Computed values

* AlCo4CuNi6 [Imm2, orthorhombic]: r2SCAN meta-GGA (remark: doubtful: it includes the strain energy of another functional's geometry) E_mix (ref. Ni6Cu5Al and Ni6Co5Al, both Immm) 22.34 meV atom⁻¹